Calculated properties

Calculations on orthorhombic HfZrIr2Sn2 (Pmn21) with DFT (r2SCAN) yield a formation energy from the elements of -0.63 eV atom⁻¹.